HSE06 predicts that Pt2GeP2S (P21) has a calculated E_g^dir of 1.83 eV, a volumetric mass density of 9.57 g/cc and a decomposition energy ΔE_d (compound minus competing phases) of 19 meV atom⁻¹.